At the r2SCAN+rVV10 with HSE06 band edges level, Pm-3m LaPd3(100) on Pnma SrZrO3(010) (remark: this method failed a lab check: a barrier's change between two metals on one substrate) shows an electron barrier of 0.89 eV and a hole barrier of 4.41 eV.
According to r2SCAN with HSE06 band edges, VB2 on AlSb(110) (remark: this method failed its lab check) has an electron barrier of 0.80 eV and a hole barrier of 0.77 eV.
At the r2SCAN+rVV10 with HSE06 band edges level, a PtSb (10-11)/ZrS3 (001) stack (remark: this method failed a lab check: a barrier's change between two metals on one substrate) shows an electron barrier of 0.19 eV and a hole barrier of 1.78 eV.
According to r2SCAN+rVV10 with HSE06 band edges, YF3 (001) with an Y (0001) overlayer has an electron barrier of 2.66 eV.
According to r2SCAN with HSE06 band edges, a PdSi/Si (001) Schottky junction, with segregated Be (remark: this method failed its lab check) has an electron barrier of 0.63 eV and a hole barrier of 0.49 eV.
At the r2SCAN with HSE06 band edges level, a TiAl/H-terminated diamond (111) Schottky junction (remark: this method failed its lab check) shows an electron barrier of 4.79 eV and a hole barrier of 0.50 eV.
At the r2SCAN with hybrid band edges level, a film of a-Si0.7Mg0.3O1.7 on SiGe (remark: a learned potential made the glass; this method failed its lab check) shows an electron barrier of 2.66 eV and a hole barrier of 4.903 eV.
At the r2SCAN with HSE06 band edges level, an ErSi/Si (001) Schottky junction, with segregated Ir (remark: this method failed its lab check; 4f levels left out) shows an electron barrier of 0.52 eV and a hole barrier of 0.60 eV.